Calculated properties

amorphous InGaZnO_x (In/Ga/Zn molar ratio 3/1/1), In atom (bonded to 6 O; 3.58 Å from the defect) at interstitial H (charge +1; as a hydroxyl; nearest metals Zn at 2.3 Å, Zn at 2.5 Å, In at 2.6 Å, In at 2.8 Å and In at 2.8 Å) by r2SCAN meta-GGA (remark: such values missed their lab check, which had only other elements; a learned potential made the glass; includes a lasting rearrangement of the glass) => C_Q (e²qQ/h) of ¹¹⁵In -156 MHz, asymmetry parameter η of the electric field gradient tensor 0.74
In<sub>2</sub>O<sub>3</sub> in the amorphous state, In atom (bonded to 6 O; 3.68 Å from the defect) at interstitial H (charge +1; as a hydroxyl; nearest metals In at 2.4 Å, In at 2.7 Å, In at 2.7 Å, In at 2.8 Å and In at 2.8 Å) by LAK on r²SCAN geometries (remark: such values missed their lab check, which had only other elements; a learned potential made the glass) => C_Q (e²qQ/h) of ¹¹⁵In 151 MHz
amorphous In-Ga-Zn oxide (In:Ga:Zn = 4:1:1), In atom (bonded to 6 O at 2.06 to 2.36 Å), defect-free, quenched sample 6 by r2SCAN meta-GGA (remark: such values missed their lab check, which had only other elements; a learned potential made the glass) => C_Q (e²qQ/h) of ¹¹⁵In 95 MHz, asymmetry parameter η of the electric field gradient tensor 0.47
amorphous InGaZnO_x (In/Ga/Zn molar ratio 5/1/6), In atom (with a share of the trapped electrons; neighbours O at 2.12, 2.15, 2.16, 2.22 and 2.52 Å; nearest metal Zn at 2.94 Å; 4.73 Å from the defect) at interstitial H (charge -1; as a hydroxyl; nearest metals In at 2.6 Å, In at 2.6 Å, In at 2.6 Å, Ga at 2.7 Å and Zn at 2.9 Å) by r2SCAN meta-GGA (remark: such values missed their lab check, which had only other elements; a learned potential made the glass; it may ionize in a larger cell; metals trap two of the electrons, and in HSE06 such forms are almost never as stable as charge +1; includes a lasting rearrangement of the glass) => C_Q (e²qQ/h) of ¹¹⁵In 227 MHz, asymmetry parameter η of the electric field gradient tensor 0.80